Formula  Space group  Case  Functional  Result
D019 Co3Mo  -  -  HISS  DOS within ~0.2 eV of E_F 0.365 states/eV per atom; spin polarization P close to the Fermi level 12.80 %; largest local spin magnetic moment μ_spin 1.923 μ_B
Ti3Ir  P4/mmm  -  GGA-PBEsol  DOS within ~0.2 eV of E_F 1.511 states/eV per atom; mean carrier speed at the Fermi energy 2.821 10⁵ m/s; modulus of rigidity (Hill average) 68.00 GPa; Hill-averaged Young's modulus 181.1 GPa; relative energy E_rel (reference: Pm-3n structure) 56.38 meV/atom; ν_VRH 0.332
VMn3Se6  R-3  -1.6% biaxial strain in the (0001) plane  r²SCAN  DOS within ~0.2 eV of E_F 0.496 states/eV per atom; spin polarization P close to the Fermi level 100 %; largest local spin magnetic moment μ_spin 4.072 μ_B; total energy per atom referenced to zero strain 3.297 meV/atom; mean in-plane normal stress in the tension-positive convention -1.591 GPa
Ti6Al2C  Fm-3m  -  LAK  DOS within ~0.2 eV of E_F 0.976 states/eV per atom; spin polarization P close to the Fermi level -53.86 %; largest local spin magnetic moment μ_spin 0.299 μ_B
Al2Ga3Ti3  Pmmm  -  mBEEF  DOS within ~0.2 eV of E_F 0.504 states/eV per atom
GaCoPdHf  F-43m  -  GGA-PBEsol  DOS within ~0.2 eV of E_F 0.737 states/eV per atom; mean carrier speed at the Fermi energy 3.473 10⁵ m/s; spin polarization P close to the Fermi level -10.42 %; modulus of rigidity (Hill average) 26.03 GPa; Hill-averaged Young's modulus 74.46 GPa; elastic stiffness coefficient c11 189.6 GPa
SnTa4C2As  P-6m2  -  LDA  DOS within ~0.2 eV of E_F 0.397 states/eV per atom
CdCuPdLa  R3m  -  HISS+SOC  DOS within ~0.2 eV of E_F 0.443 states/eV per atom; mean carrier speed at the Fermi energy 6.498 10⁵ m/s